## gallium monoarsenide, S-on-As substitution paired with a Ga-on-As antisite defect, charge 0, spin 1/2, about C1 symmetry, nucleus: As with 4 Ga at 2.45 to 2.51 Å, 3.95 Å from the atom with the most spin
HSE06 hybrid DFT results
remark: sensitive to the k-mesh; the isotropic part lacks core polarization; in a test radical the isotropic part was over 25% off the all-electron value
isotropic ⁷⁵As hyperfine coupling a: 63.7 MHz
axial ⁷⁵As hyperfine coupling b (A∥ = a + 2b): 22.1 MHz

## wurtzite GaN in P63mc, As on N's site next to Fe on Ga's site, charge +1, spin 2, about C3v symmetry, nucleus: As with 1 Fe at 2.30 Å and 3 Ga at 2.32 Å, part of the defect, 2.3 Å from the atom with the most spin
r²SCAN on HSE06 geometries results
remark: may be spin-contaminated; the isotropic part lacks core polarization; in a test radical the isotropic part was over 25% off the all-electron value
isotropic ⁷⁵As hyperfine coupling a: 14.1 MHz
axial ⁷⁵As hyperfine coupling b (A∥ = a + 2b): -22.1 MHz